Simulation summary

[r²SCAN+rVV10] rearranged bare (0001) surface of β-Si3N4 after fluorine replaces 2.7 nitrogen atoms per square nanometer in a ratio of 3 F to one N, reaction N(surface) + 3/2 F2(g) → 3 F(surface) + 1/2 N2(g), 1.50 nm² supercell (remark: not checked against measurements; a rebuilt layer, which a real surface needn't reach; its edge-sharing tetrahedra may be unusually reactive; this coverage is unstable against its neighbours, or a lower structure was missed): ΔEr averaged over coverage from 0 to this value = -15.08 eV
[r²SCAN ΔSCF on r²SCAN+rVV10 geometries] bare Rh(111), N atom (bonded to 2 C and Zr, and to Rh of the surface; one of 3 alike) of intact adsorbed ZrCp(NMe2)3, coverage 1.01 per nm² (remark: not checked against measurements): ΔEB(N 1s) relative to N bound to 2 C and Zr in CpZr(NMe2)3 vapor, vacuum-referenced by adding the adsorbate-free surface's work function = 0.95 eV, initial-state part of the N 1s shift (relative to N bonded to 2 C and Zr in gaseous ZrCp(NMe2)3, after adding the adsorbate-free surface's work function) = 3.23 eV, final-state (screening) part of the N 1s shift (relative to N bonded to 2 C and Zr in gaseous ZrCp(NMe2)3, after adding the adsorbate-free surface's work function) = -2.28 eV
[RPBE//rev-vdW-DF2] the reaction CH3CH* → CH3C* + H* on Al/Rh-terminated RhAl(110): Ea from the adsorbed reactant = 0.65 eV
[a collision-limit estimate on PBE0-D3(BJ)] the gas-phase reaction Sr(tfac)2 → Sr(tfac) + tfac, tfac: trifluoroacetylacetonato (remark: not checked against measurements): upper limit of log10 k∞ (k∞ in s⁻¹) at 200 °C = -34.9, upper limit of log10 k∞ (k∞ in s⁻¹) at 300 °C = -25.2, upper limit of log10 k∞ (k∞ in s⁻¹) at 400 °C = -18.4
[ωB97M-V//ωB97X-D3(BJ)] bimolecular gas-phase exchange IrCl3 + AlH3 → IrHCl2 + AlH2Cl (remark: not checked against measurements; strong spin-orbit coupling is left out): enthalpy change of the reaction at 298 K = -192.8 kJ mol⁻¹, ΔG_rxn (100 °C, 1 bar) = -197.7 kJ mol⁻¹, ΔG_rxn (200 °C, 1 bar) = -199.3 kJ mol⁻¹, ΔG_rxn (300 °C, 1 bar) = -200.8 kJ mol⁻¹, ΔG_rxn (400 °C, 1 bar) = -202.4 kJ mol⁻¹
[B2GP-PLYP-D3(BJ)//ωB97X-D3(BJ)] gas-phase dissociative ionization e⁻ + Zr(SiMe3)Cl3 → ZrCl3 + SiMe3⁺ + 2 e⁻ (remark: not checked against measurements): thermodynamic energy threshold E_thr at 0 K = 8.69 eV
[transition-state theory on HSE06-D3(BJ)//r²SCAN+rVV10] non-crystalline SiO2 with 4.1 surface OH groups per square nanometer, WCl5 adsorbed on a full inhibitor layer of bis(dimethylamino)dimethylsilane (bound by SiMe2(NMe2)2 + H* → SiC4H12N* + C2H7N; 2.1 per nm²), less one molecule per cell,, supercell area 1.45 nm², p_gas = 10 Pa (remark: not checked against measurements; a better pose may have been missed; one patch of a glass that a learned potential made; the reference layer relaxed to a lower form; the slab has a lower form; with estimated vibrations): log₁₀ of the equilibrium fractional surface coverage of the undissociated molecule at 400 °C, reactions excluded = -6.5
[ωB97M-V//ωB97X-D3(BJ)] the gas-phase dissociative ionization e⁻ + Mo(NtBu)H → MoH⁺ + NtBu + 2 e⁻ (remark: not checked against measurements; unsure, as CCSD(T) disagrees): thermodynamic energy threshold E_thr at 0 K = 11.46 eV
[ωB97M-V//ωB97X-D3(BJ)] Br-loss channel forming LaO⁻ in DEA to gaseous LaOBr (remark: not checked against measurements): thermodynamic energy threshold E_thr at 0 K = 3.35 eV
[ωB97M-V//ωB97X-D3(BJ)] EI fragmentation RuF2(NH2) + e⁻ → [NH2]⁺ + RuF2 + 2e⁻ (gas phase) (remark: not checked against measurements; a ground state's spin is unsure): thermodynamic energy threshold E_thr at 0 K = 13.25 eV
[r²SCAN+rVV10] lone vanadium atom on a free-standing one-layer 1H-MoS2 membrane with a top-side S vacancy dimer, at the top of the penetration barrier: deformation energy, E_def, of the 2D sheet = 3.27 eV
[PBE0-D3(BJ)//ωB97X-D3(BJ)] the gas-phase dissociative electron attachment e⁻ + ZnCl(hfac) → ZnCl⁻ + hfac, hfac: hexafluoroacetylacetonato (remark: not checked against measurements): thermodynamic energy threshold E_thr at 0 K = 2.11 eV
[LAK on r²SCAN geometries] amorphous Ga2O3, Ga atom (neighbours O at 1.82, 1.83, 1.87 and 1.88 Å; nearest metal Ga at 2.99 Å; 4.13 Å from the defect) at an O vacancy holding one H (charge 0; as H on metal; the missing O was bonded to 3 Ga; nearest metals Ga at 1.2 Å, Ga at 1.8 Å, Ga at 2.5 Å, Ga at 3.1 Å and Ga at 3.2 Å) (remark: a learned potential made the glass; this form is never the stable one in HSE06): atomic s spin population ρs in the PAW sphere = 0.002 electrons, p-projected spin density integrated over the atomic PAW sphere = 0.002 electrons, l = 2 spin population in the atom's PAW augmentation sphere = 0.001 electrons
[r²SCAN+rVV10] O2 adsorbed on the clean, buckled-dimer Ge(100)-p(2×2) surface, molecularly adsorbed at 0.78 per nm² (remark: at best metastable, as a reacted form is lower in r2SCAN+rVV10): length of the shortest adsorbate-to-surface O-Ge bond = 1.86 angstrom, largest O-O bond length change upon adsorption = 0.266 angstrom
[scalar-relativistic r²SCAN] an isolated pair of neutral O and Bi atoms, lowest electronic state found: ΔE from the lowest to the next-lowest electronic configuration found at R = 0.2 Å = 0.69 eV, ΔE from the lowest to the next-lowest electronic configuration found at R = 0.25 Å = 0.70 eV, ΔE from the lowest to the next-lowest electronic configuration found at R = 0.3 Å = 0.85 eV, ΔE from the lowest to the next-lowest electronic configuration found at R = 0.7 Å = 0.22 eV, ΔE from the lowest to the next-lowest electronic configuration found at R = 0.8 Å = 0.61 eV, ΔE from the lowest to the next-lowest electronic configuration found at R = 0.9 Å = 0.23 eV
[rev-vdW-DF2//r²SCAN+rVV10] clean (0001) facet of Ru, reaction Mo(NtBu)2(NMe2)2 → Mo(NtBu)2(NMe2)* + NMe2* (Mo(NtBu)2(NMe2)2 = bis(tert-butylimido)bis(dimethylamido)molybdenum), surface cell area 1.57 nm² (remark: not checked against measurements): final-state energy with products adsorbed, relative to reactants at infinite separation = -3.94 eV